We ran LDA on HfCa₃CAs₂ (No. 187) (remark: doubtful: it includes the strain energy of another functional's geometry) and found that its formation energy per atom is -0.51 eV atom⁻¹.